Computed values

Crystal, Symmetry, Theory, Result, measured
AlGa2Hf, I-4m2, r²SCAN, rigidity modulus 86 GPa; tensile modulus 207 GPa, -
Pd21Mn11, P4/mmm, r²SCAN, net magnetic moment μ 0.66 μB/atom, -
SnCs2I6 double perovskite, -, r2SCAN+rVV10, bulk modulus B0 14 GPa, -
MgSrO2, Pnma, HSE, computed min. direct gap 4.69 eV, -
Sn5Ni3Co2Zr4Sc, C2, r²SCAN, maximum local magnetic moment 1.45 μ_B; μ_0M_s 0.00 T; absolute value of the spin polarization at EF 0.00 %; ferromagnetic stabilization energy relative to the lowest competing magnetic order -8 meV per magnetic atom, -
NbNiO4(60-1) slab, C2/m, r²SCAN, surface energy per unit area 0.78 J/m², -
Ca2PI(0001) slab, R-3m, r²SCAN, surface energy per unit area 0.35 J/m², -
InP, P42/mnm, GGA-PBEsol, crystallographic density Dx 4.52 g cm⁻³; energy relative to competing phases 68 meV per atom, "InP (cubic -43m, F-43m): density = 4787 kg/m³"
Nb2BaO6, Pbam, r2SCANh, E_form -3.14 eV/atom, -
Al2Mg2Ba2Li2GeSiN8, C2, r²SCAN, E_form -1.06 eV/atom, -
Ta3YN6, P21/m, r²SCAN, crystallographic density Dx 10.43 g cm⁻³; energy relative to competing phases 59 meV per atom; E_coh 7.02 eV/atom, -
RbCsTe2, Pmc21, r2SCAN+rVV10, rigidity modulus 10 GPa; tensile modulus 25 GPa, -